According to r²SCAN+U, K$_2$CuPdF$_6$ [I4/mmm] has an E$_{form}$ of -2.26 eV atom⁻¹. At the r²SCAN+rVV10 level, C$_7$H$_{12}$N$_4$O$_5$ [P2$_1$] shows an E$_{form}$ of -0.35 eV atom⁻¹. According to r²SCAN+rVV10, K2TlCdBr6 [P21/c] has an E$_{form}$ of -1.29 eV atom⁻¹. At the r2SCAN level, Na$_4$Cd$_3$PaO$_8$ [R-3m] shows an E$_{form}$ of -1.95 eV atom⁻¹. According to r2SCAN, MgCdS$_2$ [P1] has an E$_{form}$ of -1.16 eV atom⁻¹. According to r2SCAN, CeRu2CP [#63] has an E$_{form}$ of -0.74 eV atom⁻¹. At the r²SCAN+U+rVV10 level, TlGe$_2$VBr$_8$ [P-3] shows an E$_{form}$ of -0.77 eV atom⁻¹. According to r2SCAN, TiSi$_2$O$_6$ [Pbca] has an E$_{form}$ of -3.10 eV atom⁻¹.